Computed values

[DFT-r2SCAN] BiMg2O6P (Pnma): bulk modulus = 99 GPa
[r²SCAN+SOC] Pa2CaS6 (P-31m): r2SCAN gap with the coupling = 1.82 eV
[DFT-r2SCAN] W3AgO9F (Cc): electrons per atom (filled shells, F 2p) = 5.6, band centre from the valence band top (filled shells, F 2p) = -4.13 eV
[DFT-r2SCAN] SnAu8Sb2 (P-1): field gradient Vzz (Sn) = 10.9 ×10²¹ V/m², field gradient's asymmetry (Sn) = 0.63, field gradient Vzz (Sb) = -2.61 ×10²¹ V/m², field gradient's asymmetry (Sb) = 0.48, quadrupole coupling size (Sb) = 34.3 MHz, highest NQR line (Sb) = 9.87 MHz
[DFT-r2SCAN] Zn2Cu2BaAs3 (Cmcm): mean interband ε2 from 800 to 2500 nm = 11
[DFT-r2SCAN] Ni3MnZrSc (R3m): field gradient Vzz (Sc) = 0.64 ×10²¹ V/m², field gradient's asymmetry (Sc) = 0.00, quadrupole coupling size (Sc) = 3.41 MHz, highest NQR line (Sc) = 0.730 MHz, field gradient Vzz (Zr) = 1.83 ×10²¹ V/m², field gradient's asymmetry (Zr) = 0.00
[DFT-r2SCAN] ZrMnS3 (P21/m): electron density of states mass = 1.0 m_e, effective density of conduction states at 300 K = 2.6e+19 per cm³, distance to the next conduction band of its spin = 0.27 eV, hole mass = 2.0 m_e, hole density of states mass = 1.8 m_e, effective density of valence states at 300 K = 6.1e+19 per cm³
[DFT-HSE06] ordered Ba0.25Sr0.75O (Pm-3m): calculated least direct gap = 3.93 eV, calculated band gap with spin-orbit coupling = 3.81 eV, calculated least direct gap with spin-orbit coupling = 3.81 eV
[DFT-r2SCAN] Sc4CoPd (C2/c): mean Bader charge (Sc) = 1.27 e, mean Bader charge (Co) = -2.41 e, mean Bader charge (Pd) = -2.69 e
[DFT-r2SCAN] PtFe7N2 (Fm-3m): wavelength (dip in reflectance) = 410 nm, reflectance (dip in reflectance) = 44 %
[DFT-r2SCAN] ordered Mg0.5Hg0.5S (Cm): elastic constant (C11) = 85.6 GPa, elastic constant (C12) = 44.8 GPa, elastic constant (C13) = 47.2 GPa, elastic constant (C22) = 83.6 GPa, elastic constant (C23) = 48.0 GPa, elastic constant (C33) = 78.4 GPa
[r²SCAN+rVV10] Rb2PdI2Br4 (I4/mmm): electrons per atom (filled shells, Br 4p) = 5.5, band centre from the valence band top (filled shells, Br 4p) = -2.13 eV
[DFT-r2SCAN] Ca3Mg2Pd3 (P63/mcm): interband ε2 (3 eV) = 6.0, interband ε2 (5 eV) = 3.3
[DFT-r2SCAN] Pt2Pd3Sb (Cmmm): states at Fermi level with spin-orbit coupling = 0.61 per eV per atom
[DFT-r2SCAN] HfCoIrZn (F-43m): electrons per atom (filled shells, Hf 5d) = 3.3, band centre from the Fermi level (filled shells, Hf 5d) = -2.87 eV, electrons per atom (filled shells, Co 3d) = 7.9, band centre from the Fermi level (filled shells, Co 3d) = -1.73 eV, electrons per atom (filled shells, Ir 5d) = 8.2, band centre from the Fermi level (filled shells, Ir 5d) = -2.90 eV
[DFT-r2SCAN] RbGaBP2O8(OH) (P21/c): mean Bader basin volume (Rb) = 26.5 Å³, mean Bader basin volume (Ga) = 6.7 Å³, mean Bader basin volume (H) = 3.0 Å³, mean Bader basin volume (B) = 1.1 Å³, mean Bader basin volume (P) = 2.7 Å³, mean Bader basin volume (O) = 15.2 Å³